First-principles data

formula  space group  method  remark  result
tetragonal Ag₂GaBS₄  I4̄, No. 82  r2SCAN  -  hole conductivity effective mass (directional harmonic mean) 0.843 mₑ; isotropic shear modulus μ (Hill approximation) 20.54 GPa; VRH-averaged elastic modulus E 56.83 GPa; elastic stiffness coefficient c11 110.5 GPa; elastic stiffness coefficient c12 70.05 GPa
tetragonal MgGa₂SnN₄  I4̄2m, No. 121  GLLB-SC  -  hole conductivity effective mass (directional harmonic mean) 0.464 mₑ
tetragonal NaInI₄  I4̄, No. 82  PBEsol  doubtful: it relaxed to a cell whose proportions differ from the given one's by over 8%  hole conductivity effective mass (directional harmonic mean) 1.195 mₑ; elastic stiffness coefficient c11 5.69 GPa; elastic stiffness coefficient c12 2.60 GPa; elastic stiffness coefficient c13 4.09 GPa; elastic stiffness coefficient c33 4.19 GPa
monoclinic Zn₂HfO₄  C2/m, No. 12  r2SCAN  -  hole conductivity effective mass (directional harmonic mean) 0.996 mₑ
AgVF6  C2/m  r2SCAN  doubtful  hole conductivity effective mass (directional harmonic mean) 1.776 mₑ
tetragonal NaAg₃Br₃I  P4/mmm, No. 123  PBEsol  -  hole conductivity effective mass (directional harmonic mean) 0.399 mₑ; isotropic shear modulus μ (Hill approximation) 11.65 GPa; VRH-averaged elastic modulus E 31.93 GPa; ω_max(Γ) of the simulation cell 206.3 1/cm; polycrystalline Poisson's ratio ν (Hill average) 0.371; longitudinal wave speed c_L in a polycrystal 3.069 km/s
monoclinic ordered AuGaSe₁.₅S₀.₅  Cm, No. 8  PBEsol  -  hole conductivity effective mass (directional harmonic mean) 0.478 mₑ; isotropic shear modulus μ (Hill approximation) 9.69 GPa; VRH-averaged elastic modulus E 26.28 GPa; ω_max(Γ) of the simulation cell 344.7 1/cm; AuGaSe₂–AuGaS₂ mixing energy (I4̄2m endmembers as reference) 1.622 meV atom⁻¹; polycrystalline Poisson's ratio ν (Hill average) 0.357
cubic PdGa₂F₆  Fm3̄m, No. 225  mBJ  -  hole conductivity effective mass (directional harmonic mean) 2.312 mₑ
Ag2ZnSiS2TeSe  Cm  r2SCAN  -  hole conductivity effective mass (directional harmonic mean) 0.586 mₑ; ω_max(Γ) of the simulation cell 451.8 1/cm; Ag₂ZnSiS₂Se₂–Ag₂ZnSiS₂Te₂ mixing energy (Fmm2 endmembers as reference) -2.653 meV atom⁻¹
Zn2Ge2PAs3  C2  PBEsol  -  hole conductivity effective mass (directional harmonic mean) 0.085 mₑ; isotropic shear modulus μ (Hill approximation) 42.74 GPa; VRH-averaged elastic modulus E 107.0 GPa; polycrystalline Poisson's ratio ν (Hill average) 0.252; longitudinal wave speed c_L in a polycrystal 5.029 km/s; shear sound speed (polycrystalline) 2.895 km/s
triclinic ordered SiSbTe₂.₅Se₀.₅  P1, No. 1  r2SCAN  -  hole conductivity effective mass (directional harmonic mean) 0.673 mₑ
NaNbOCl4  C2  rVV10  doubtful  hole conductivity effective mass (directional harmonic mean) 2.847 mₑ
rhombohedral Ga₃AlBP₅  R3m, No. 160  PBEsol  -  hole conductivity effective mass (directional harmonic mean) 0.251 mₑ; isotropic shear modulus μ (Hill approximation) 55.60 GPa; VRH-averaged elastic modulus E 139.1 GPa; elastic stiffness coefficient c11 165.7 GPa; elastic stiffness coefficient c12 54.61 GPa
Zn6MgS6Se  R3m  r2SCAN  -  hole conductivity effective mass (directional harmonic mean) 0.453 mₑ
tetragonal ordered RbMg₀.₅Cd₀.₅As  P4̄m2, No. 115  PBEsol+SOC  doubtful: the gap is so narrow that the bands may be inverted  hole conductivity effective mass (directional harmonic mean) 0.439 mₑ
monoclinic Na₃In₂GaO₆  C2/m, No. 12  r2SCAN  doubtful  hole conductivity effective mass (directional harmonic mean) 1.842 mₑ